DFT results

According to SG4, MgHg₃S₂Se₂ in R3m has a lowest q = 0 optical phonon frequency ν_opt (minus sign if imaginary) of 19.42 cm-1.